Simulation summary

Within DD-PBE0, Cd3PI3 (Pm) is found to have a calculated widest gap in the density of states around EF of 2.522 eV and a calculated ε(lowest unoccupied) − ε(highest occupied) of 2.522 eV.

A neutral Sb-on-As antisite defect (site 2 of 6) in Ga3AlAs3Sb (R3m) (48-atom host supercell, chemical potentials taken from the elemental phases) was studied in GAM (remark: doubtful: it includes the strain energy of another functional's geometry), where its E_f equals 0.7 eV.

Within r2SCAN, a neutral Sc vacancy in Sc3Ru2In3 (P31m) (24-atom cell, from the pure elements) is found to have an E_f of 3.3 eV.

Within HSE06, Hf substituting for Zr (site 2 of 2) in Zr2Ta2WC5 (Cm) (1 in 6) is found to have a substitution energy of -0.1 eV.